crystal & space group & case & theory & remark & E$_{abs}$ for electron photoemission to the conduction band from q = -2 (vertical) [eV] \\
\hline
monoclinic HfO2 & P21/c & Re on Hf's site, net spin 2 μB at charge -1 and 3 μB at charge -2 & DD-r²SCAN & a lower electronic state was found; one charge is never the lowest (negative U); the spin is unsure; such values missed their lab check & 3.28 \\